Calculated properties

compound	space group	system	theory	remark	result
InSb3Se3Te3	-	neutral Te antisite on the Se site (Te_Se) (site 2 of 3) in a sheet, 20-atom supercell, elemental reference states	MACE-MPA-0 (machine-learned potential)	-	defect formation energy 0.2 eV
SnNi2Ru2GeSi2	Pm, no. 6	-	PBEsol	doubtful: it includes the strain energy of another functional's geometry	E_form -0.4 eV per atom
Cd2Cl3Br	P3m1, no. 156	Se at the Br position (Se_Br), site fraction 1/4	r²SCAN+D3(BJ)	doubtful: it includes the strain energy of another functional's geometry	ΔE_sub 2.5 eV
Ge5SiAsP5	-	neutral P-site vacancy (V_P) (site 2 of 5) in a sheet, 36-atom supercell, elemental reference states	LDA	doubtful: it includes the strain energy of another functional's geometry	defect formation energy 2.6 eV